DFT results

Compound  Space group  System  Method  Result
δ-potassium hexafluoroaluminate  -  under biaxial strain of +2% in the (001) plane, other dimensions fixed  HSEsol  computed lowest direct bandgap 8.213 eV
beryllium diphosphide  P2₁/c, #14  pressure: 5 GPa  r2SCAN  directionally averaged hole effective mass (harmonic mean) 0.404 m0